Crystal & Space group & Method & Remark & Net moment [μB/atom] \\
\hline
GdHO & F-43m & r2SCAN & - & 0.00 \\
Pt3Be2 & #164 & r2SCAN & - & 0.00 \\
CrPd8 & #139 & r2SCAN & - & 0.00 \\
PtTa11N12 & R32 & r2SCAN & - & 0.00 \\
spinel Y2CdS4 & #227 & r2SCAN+rVV10 & - & 0.00 \\
KNbO3 & Amm2 & r2SCAN+rVV10 & - & 0.00 \\
CaMnF5 & #15 & r2SCAN+U & - & 0.00 \\
Sc5Re2C7 & #65 & r2SCAN & - & 0.00 \\
Tb2Cu3Ga5 & #115 & r2SCAN & 4f moments left out & 0.00 \\
PbBrF & P4/nmm & HSE06+D3 & - & 0.00 \\
InAl2N3 & #36 & LDA & - & 0.00 \\
AgAlP2Se6 & #149 & r2SCAN+rVV10 & - & 0.00 \\
ZnIn2SnAs4 & I-42m & r2SCAN & - & 0.00 \\
La5Ge2Bi2 & #64 & r2SCAN+rVV10 & the magnetic order is undecided & 0.08 \\
BiZr2O2 & #139 & r2SCAN & - & 0.00 \\
CaMgF4 & C2/c & r2SCAN & - & 0.00 \\
Ba16Hf3Ti12SnO48 & #107 & HSE06 & - & 0.00 \\
Sr5Ga2Bi & #140 & r2SCAN+rVV10 & - & 0.29 \\
SrNdMgTaO6 & #7 & r2SCAN & 4f moments left out & 0.00 \\
Co13Ni16 & I-43m & r2SCAN & - & 1.22 \\
VNi5Cu2 & #139 & r2SCAN & - & 0.00 \\
C6N16 (2,5,8-triazido-s-heptazine) & #176 & r2SCAN+rVV10 & - & 0.00 \\
PtZnBi & #216 & r2SCAN & - & 0.00 \\
La3Nd2Sn4 & #14 & r2SCAN+rVV10 & 4f moments left out; the magnetic order is undecided & 0.07 \\